First-principles data

GaF3(01-12) with one added GaF3 unit, ligand transfer F* + Hhfac → hfac* + HF, which hands hfac to the added Ga atom (originally bonded to 6 F), 2.01 nm² cell by r²SCAN+rVV10 (remark: this method missed its lab check on barriers; a bond has opened before the start, over an unknown barrier; a lower path may exist; a more strongly bound state lies off this path; a surface atom is also pulled from its site; the barrier may be largely the molecule's release from another site) => overall barrier (largest rise from any state to a later one, desorption included) 0.92 eV
Si(110) with a monolayer of H (one on each outermost Si atom), etch step (*Si)(*SiH)2Si• + ClF3(g) → (*Si)(*SiH)2SiF + ClF2(g) (the dangling bond taking F from ClF3), 1.25 nm² surface cell by r²SCAN+rVV10 (remark: this method missed its lab check on barriers; a structure isn't fully relaxed; no saddle was found; other bonds change too; semilocal DFT tends to lower or remove radicals' barriers) => overall barrier (largest rise from any state to a later one, desorption included) 2.55 eV
fluorinated α-Al2O3(0001), with 10.2 F per nm², ligand transfer F* + BCl3 → Cl* + BFCl2, which hands Cl to a top Al atom (originally bonded to 2 O and 2 F), 1.37 nm² cell by r²SCAN+rVV10 (remark: this method missed its lab check on barriers; a lower path may exist; a more strongly bound state lies off this path; the starting site has a lower form) => overall barrier (largest rise from any state to a later one, desorption included) 0.36 eV
Ge(111) covered by 1 ML H (one per top Ge atom), etch step (*Ge)GeF3 + F(g) → *Ge• + GeF4(g) (F• breaking the last Ge-Ge back bond; once the site has reacted with 2 HF), 1.25 nm² surface cell by rev-vdW-DF2//r²SCAN+rVV10 (remark: r2SCAN+rVV10 missed its lab check on barriers; its electronic state is in doubt; no saddle was found; semilocal DFT tends to lower or remove radicals' barriers) => overall barrier (largest rise from any state to a later one, desorption included) 0.23 eV
diffusion of subsurface O toward the Ru(10-11) surface, adsorbate density 10.6 O nm⁻² (7/cell), subsurface-to-surface path of the weakest-bound atom between its lowest-energy sites, initial depth up to 2.15 Å, remaining adsorbates on the surface by BEEF-vdW on rescaled rev-vdW-DF2 geometries (remark: not checked against measurements; a host atom moved far off its site) => overall barrier (without zero-point energy) 0.30 eV
diffusion of subsurface N toward the Mo(100) surface, 1.3 N atoms/nm², from the lowest-energy site at a depth of 2.15–4.3 Å to the lowest-energy site within 2.15 Å below the surface by rev-vdW-DF2 (remark: this method missed its lab check) => overall barrier (without zero-point energy) 0.96 eV, zero-point correction to the barrier -0.02 eV, rate prefactor (300 °C) 6.7e+12 s⁻¹
inward diffusion of F at the Cu(100) surface, 1.7 F atoms/nm², from its most stable site on the surface to that 2.15 to 4.3 Å deep by rev-vdW-DF2 (remark: not checked against measurements; has an imaginary mode, so a lower structure may lie near; a lower route may have been missed; the saddle leads to a state with a displaced host atom) => overall barrier (without zero-point energy) 3.12 eV, zero-point correction to the barrier -0.01 eV, rate prefactor (300 °C) 2.1e+12 s⁻¹
penetration of atomic fluorine into the silicon-terminated (011) surface of PtSi, cell axes with b < a < c, weakest-bound atom of 10.1 F/nm² adsorbed (8 per cell), the other adatoms kept on the surface, from the most stable surface site into the most stable site within the top 2.37 Å by rev-vdW-DF2 (remark: not checked against measurements; the layer reconstructs the surface, and other reconstructions may be lower; metastable, as a structure with a displaced host atom lies lower; the saddle leads to a state with a displaced host atom; the saddle leads to a state with another adatom moved) => overall barrier (without zero-point energy) 3.05 eV, zero-point correction to the barrier -0.01 eV, rate prefactor (300 °C) 2.5e+12 s⁻¹
near-surface diffusion of atomic P into the Nb(110) slab, P coverage 1.6 nm⁻², inward, lowest-energy surface site → lowest-energy site at 2.15–4.3 Å depth by BEEF-vdW on rescaled rev-vdW-DF2 geometries (remark: not checked against measurements) => overall barrier (without zero-point energy) 3.49 eV
ZrF4 (β polymorph), (100) surface, ligand transfer F* + Al(CH3)3 → CH3* + AlF(CH3)2, which hands CH3 to a top Zr atom (originally bonded to 6 F), 1.54 nm² surface cell by rev-vdW-DF2//r²SCAN+rVV10 (remark: r2SCAN+rVV10 missed its lab check on barriers; a higher saddle may lie on the way; a lower path may exist; a more strongly bound state lies off this path) => overall barrier (largest rise from any state to a later one, desorption included) 1.61 eV
LiF(100) surface, ligand transfer F* + BF2Cl → Cl* + BF3, which hands Cl to a top Li atom (originally bonded to 5 F), 1.18 nm² surface cell by RPBE//r²SCAN+rVV10 (remark: r2SCAN+rVV10 missed its lab check on barriers; a lower path may exist; the product has a lower form; the saddle may be that of another motion) => overall barrier (largest rise from any state to a later one, desorption included) 1.41 eV
out-diffusion of hydrogen at the stepped (211) surface of rhodium, most weakly bound atom of a 9.9 atoms/nm² H adlayer (7 per cell), the rest remaining adsorbed, from its most stable site at a depth of 2.15–4.3 Å to its most stable subsurface site within 2.15 Å of the surface by RPBE on rescaled rev-vdW-DF2 geometries (remark: not checked against measurements) => overall barrier (without zero-point energy) 0.33 eV
fluorinated β-Ga2O3 (010) surface with an F coverage of 11.6 nm⁻², ligand transfer F* + SiHCl(CH3)2 → H* + SiFCl(CH3)2, which hands H to a top Ga atom (originally bonded to 3 F and 2 O), 1.37 nm² surface cell by RPBE//r²SCAN+rVV10 (remark: r2SCAN+rVV10 missed its lab check on barriers; a more strongly bound state lies off this path; the surface is metastable, as it has a lower form) => overall barrier (largest rise from any state to a later one, desorption included) 0.52 eV
clean RuO2(110), etch step *Ru + *OH + HBr(g) → *Ru-Br + H2O(g) (HBr turning OH into H2O; once the site has reacted with 1 HBr), 1.18 nm² surface cell by r²SCAN+rVV10 (remark: not checked against measurements; a better way to the gas may need less; no saddle was found; r2SCAN+rVV10's magnetism here may be an artefact) => overall barrier (largest rise from any state to a later one, desorption included) 2.42 eV
OH- and H-covered (10-10) face of AlN (one OH on each topmost aluminum, one H on each topmost nitrogen), etch step *Al + *NH + HCl(g) + H2O(g) → *Al-Cl + *NH-H + H2O(g) (HCl splitting its H-Cl bond over Al and NH, with H2O as the proton's relay), 0.93 nm² surface cell by RPBE//r²SCAN+rVV10 (remark: not checked against measurements; a better way to the gas may need less; a higher saddle may lie on the way; a lower path may exist; the saddle covers only a later part of the step; the surface is metastable, as it has a lower form) => overall barrier (largest rise from any state to a later one, desorption included) 2.71 eV
β-Si3N4(0001) functionalized with 6.0 NH2 and 6.0 NH per square nanometer, reaction Si-N-H* + Ti(NMe2)4 → Si-N-Ti(NMe2)3* + HNMe2 (next cycle's ligand exchange; following N-H* + SiCl4 → N-SiCl3* + HCl and then N-SiCl3* + NH3 → N-SiCl2(NH2)* + HCl and then N-SiCl2(NH2)* + NH3 → N-SiCl(NH2)2* + HCl and then N-SiCl(NH2)2* + NH3 → N-Si(NH2)3* + HCl; the grafted Si is bonded to one NH of the surface), 1.50 nm² supercell by HSE06-D3(BJ)//r²SCAN+rVV10 with a ωB97M-V cluster correction (remark: r2SCAN+rVV10 missed its lab check on barriers; includes a rearrangement after desorption) => overall barrier (largest rise from any state to a later one, desorption included) 0.80 eV
m-HfO2(-111) carrying 2.3 terminal OH/nm², 2.3 bridging OH/nm² and 2.3 H2O/nm², reaction O-H* + Ta(NMe2)5 → O-Ta(NMe2)4* + HNMe2 (first ligand exchange), 1.31 nm² surface cell by r²SCAN+rVV10 (remark: this method missed its lab check on barriers; the path ends above the lowest product, and the step's own rise may be far lower) => overall barrier (largest rise from any state to a later one, desorption included) 0.74 eV
outward C diffusion at the (0001) surface of ferromagnetic Co, 2.1 at./nm² of C, subsurface-to-surface migration between the most stable sites, starting depth up to 2.15 Å by r²SCAN+rVV10 on rescaled rev-vdW-DF2 geometries (remark: the same calculation in rev-vdW-DF2 missed its lab check) => overall barrier (without zero-point energy) 1.25 eV
N diffusion away from the bulk at the Si-terminated IrSi(011) surface, cell axes with b < a < c, weakest-bound atom of 5.1 N/nm² adsorbed (4 per cell), the other adatoms kept on the surface, from the most stable site 2.15–4.3 Å below the surface to the most stable site within the top 2.15 Å by RPBE on rescaled rev-vdW-DF2 geometries (remark: not checked against measurements; the layer reconstructs the surface, and other reconstructions may be lower; a whole plane shifted sideways, so it may depend on the slab's size) => overall barrier (without zero-point energy) 1.84 eV
outdiffusion of atomic hydrogen at the silicon/titanium-terminated TiSi(210) surface, axes b < c < a, 1.0 H atoms/nm², from its most stable site 2.15 to 4.3 Å deep to that up to 2.15 Å deep by RPBE on rescaled rev-vdW-DF2 geometries (remark: not checked against measurements) => overall barrier (without zero-point energy) 0.62 eV
penetration of atomic boron into the silicon-terminated (021) surface of ZrSi2, axes c < a < b, 1.6 B atoms/nm², from its most stable site up to 2.58 Å deep to that 2.58 to 5.16 Å deep by rev-vdW-DF2 (remark: not checked against measurements; metastable, as a structure with a displaced host atom lies lower; the saddle leads to a state with a displaced host atom) => overall barrier (without zero-point energy) 1.29 eV, zero-point correction to the barrier -0.01 eV, rate prefactor (300 °C) 4.9e+12 s⁻¹
CuCl(110) surface, ligand transfer Cl* + Ga(CH3)3 → CH3* + GaCl(CH3)2, which hands CH3 to a top Cu atom (originally bonded to 3 Cl), 1.60 nm² surface cell by r²SCAN+rVV10 (remark: this method missed its lab check on barriers; a higher saddle may lie on the way; a lower path may exist; other bonds change too; the product has a lower form; the whole slab distorted, so it may not be the real surface) => overall barrier (largest rise from any state to a later one, desorption included) 1.44 eV
α-AlF3(01-12), six-coordinated site, ligand transfer F* + Zn(CH3)2 → CH3* + ZnF(CH3), which hands CH3 to a top Al atom (originally bonded to 6 F), 1.92 nm² surface cell by HSE06-D3(BJ)//r²SCAN+rVV10 (remark: r2SCAN+rVV10 missed its lab check on barriers; a higher saddle may lie on the way; a lower path may exist; a more strongly bound state lies off this path; the barrier may be largely the molecule's release from another site; the saddle may be that of another motion) => overall barrier (largest rise from any state to a later one, desorption included) 2.13 eV
adsorbate-free anatase TiO2(101), etch step *Ti + *OH + HBr(g) → *Ti-Br + H2O(g) (HBr turning OH into H2O; once the site has reacted with 1 HBr), 1.16 nm² surface cell by rev-vdW-DF2//r²SCAN+rVV10 (remark: not checked against measurements; a higher saddle may lie on the way; includes a rearrangement after desorption; the barrier may be largely the molecule's release from another site) => overall barrier (largest rise from any state to a later one, desorption included) 0.72 eV